Ru on Ge's site in rutile GeO2 in P42/mnm (net spin 3 μB at charge +1 and 2 μB at charge 0) was studied in DD-r²SCAN, where its ΔQ in the one-dimensional configuration coordinate diagram (+1/0) equals 1.00 amu^½ Å and its maximum atomic displacement between charge states +1 and 0 equals 0.05 Å.
Within hybrid DFT (HSE06), a silicon vacancy (V_Si) in zircon-type ZrSiO4 (spin magnetic moments of 1 and 0 μB in charge states -1 and -2, respectively, metastable in charge state -1) (remark: one charge is never the lowest (negative U)) is found to have a ΔQ in the one-dimensional configuration coordinate diagram (-1/-2) of 4.19 amu^½ Å and a maximum atomic displacement between charge states -1 and -2 of 0.36 Å.
Within hybrid DFT (HSE06), the complex formed by germanium on a lattice site and selenium on a lattice site (Ge_Si–Se_Si) in diamond cubic Si (spin magnetic moments of 0 and 1 μB in charge states +2 and +1, respectively) is found to have a ΔQ in the one-dimensional configuration coordinate diagram (+2/+1) of 0.47 amu^½ Å and a maximum atomic displacement between charge states +2 and +1 of 0.03 Å.
B on Si's site next to C on N's site in β-Si3N4 in P63/m (on the N site with 3 Si neighbours at a mean 1.73 Å, net spin 0 μB at charge 0 and 1 μB at charge -1) was studied in HISS, where its ΔQ in the one-dimensional configuration coordinate diagram (0/-1) equals 3.31 amu^½ Å and its maximum atomic displacement between charge states 0 and -1 equals 0.55 Å.
The complex formed by a substitutional aluminum impurity at the silicon site and an oxygen vacancy (Al_Si–V_O) in alpha-quartz SiO2 in P3221, No. 154 (spin magnetic moments of 1 and 0 μB in charge states 0 and -1, respectively) was studied in hybrid DFT (HSE06) (remark: one charge is never the lowest (negative U)), where its ΔQ in the one-dimensional configuration coordinate diagram (0/-1) equals 2.81 amu^½ Å and its maximum atomic displacement between charge states 0 and -1 equals 0.37 Å.
The complex formed by a substitutional nitrogen impurity at the oxygen site and hydrogen in an interstitial position (N_O–H_i) in zincite (ZnO) (spin magnetic moments of 1 and 0 μB in charge states +1 and 0, respectively, metastable in charge state +1) was studied in hybrid DFT (HSE06), where its ΔQ in the one-dimensional configuration coordinate diagram (+1/0) equals 3.57 amu^½ Å and its maximum atomic displacement between charge states +1 and 0 equals 0.36 Å.
Within DD-r²SCAN, the complex formed by a substitutional nitrogen impurity at the oxygen site and an indium vacancy (N_O–V_In) in bixbyite In2O3 in Ia-3, No. 206 (6-fold O-coordinated In site, mean distance 2.19 Å, total magnetic moment 1 μB for q = +1 and 2 μB for q = 0, metastable configuration for q = +1) (remark: one charge is never the lowest (negative U)) is found to have a ΔQ in the one-dimensional configuration coordinate diagram (+1/0) of 4.37 amu^½ Å and a maximum atomic displacement between charge states +1 and 0 of 0.58 Å.
Zn on Ga's site next to a vacancy of N in wurtzite GaN in P63mc (net spin 0 μB at charge +2 and 1 μB at charge +1) was studied in DD-r²SCAN (remark: one charge is never the lowest (negative U)), where its ΔQ in the one-dimensional configuration coordinate diagram (+2/+1) equals 3.93 amu^½ Å and its maximum atomic displacement between charge states +2 and +1 equals 0.25 Å.
Within hybrid DFT (HSE06), nitrogen on the oxygen site near the interface of a-Al2O3 on a-InGa3Zn2O8 (site with 2 Al and 1 Ga neighbors in amorphous Al2O3, 1.2 Å away from interface 1) (remark: one site in one model; includes a wider rearrangement of the stack; not converged with the cell's size; an unsure charge correction; this method missed its lab check; includes rebonding) is found to have a ΔQ = (Σ mi ΔR_i²)^½ between charge states +4 and +1 of 21.1 amu^½ Å.
A substitutional chromium impurity at the silicon site (Cr_Si) in 3C-SiC in F-43m, No. 216 (spin magnetic moments of 1 and 2 μB in charge states +1 and 0, respectively) was studied in DD-r²SCAN, where its ΔQ in the one-dimensional configuration coordinate diagram (+1/0) equals 0.58 amu^½ Å and its maximum atomic displacement between charge states +1 and 0 equals 0.06 Å.
A substitutional platinum impurity at the zirconium site (Pt_Zr) in baddeleyite (ZrO2) (spin magnetic moments of 0 and 1 μB in charge states -2 and -3, respectively) was studied in hybrid DFT (HSE06) (remark: one charge is never the lowest (negative U)), where its ΔQ in the one-dimensional configuration coordinate diagram (-2/-3) equals 2.53 amu^½ Å and its maximum atomic displacement between charge states -2 and -3 equals 0.31 Å.
Within DD-r²SCAN, the complex formed by a substitutional magnesium impurity at the aluminum site and an aluminum vacancy (Mg_Al–V_Al) in wurtzite AlN (spin magnetic moments of 2 and 1 μB in charge states +2 and +1, respectively, metastable in charge state +1) (remark: the same atoms are lower as another defect; one charge is never the lowest (negative U)) is found to have a ΔQ in the one-dimensional configuration coordinate diagram (+2/+1) of 1.15 amu^½ Å and a maximum atomic displacement between charge states +2 and +1 of 0.10 Å.
As on Ge's site next to P on Ge's site in diamond-cubic Ge in Fd-3m (net spin 0 μB at charge +2 and 1 μB at charge +1) was studied in DD-r²SCAN (remark: the pair isn't bound at some charges), where its ΔQ in the one-dimensional configuration coordinate diagram (+2/+1) equals 3.12 amu^½ Å and its maximum atomic displacement between charge states +2 and +1 equals 0.22 Å.
A substitutional iridium impurity at the titanium site (Ir_Ti) in antiferrodistortive SrTiO3 (spin magnetic moments of 3 and 2 μB in charge states +2 and +1, respectively) was studied in HISS (remark: depends on the cell's size; may include a distortion of the host itself), where its ΔQ in the one-dimensional configuration coordinate diagram (+2/+1) equals 1.60 amu^½ Å and its maximum atomic displacement between charge states +2 and +1 equals 0.08 Å.
Within hybrid DFT (HSE06), missing N atom near the interface of a Si3N4 film on Si(111) (a-Si3N4 side, 4.5 Å from interface 1, site with 3 Si nearest neighbors) (remark: one site in one model; one charge is only metastable; this method missed its lab check; includes rebonding) is found to have a ΔQ = (Σ mi ΔR_i²)^½ between charge states 0 and -1 of 9.5 amu^½ Å.
Within hybrid DFT (HSE06), the complex formed by a substitutional silicon impurity at the gallium site and an indium vacancy (Si_Ga–V_In) in monoclinic InGaZnO4 in P2/m, No. 10 (ordered cation sublattice, on the In site of 6 O neighbours (2.19 Å mean bond length), net spin 1 μB at +1, 2 μB at 0, in metastable states at +1 and 0) (remark: the same atoms are lower as another defect; may be a broken-symmetry spin state; one charge is never the lowest (negative U); depends on the cell's size) is found to have a ΔQ in the one-dimensional configuration coordinate diagram (+1/0) of 2.12 amu^½ Å and a maximum atomic displacement between charge states +1 and 0 of 0.12 Å.